Calculated properties

Ca2CuNi2 in Immm by HSE06 (remark: doubtful: it includes the strain energy of another functional's geometry) => energy of formation -0.08 eV per atom
ordered Ga0.8Al0.2P0.8Sb0.2 in Imm2, biaxial ε∥ = -2%, (001) plane by LDA => energy relative to the unstrained cell 7.325 meV/atom, mean in-plane stress, positive in tension -2.841 GPa
LiCuInAlS4 in I-4 by vdW-DF2 => volume 22.0 Å³ per atom
Zr2NbCo2 in Immm, biaxial ε∥ = +3.6%, (001) plane by MACE-MPA-0 (machine-learned potential) => lowest optical phonon at the zone centre (negative if imaginary) 77.61 cm⁻¹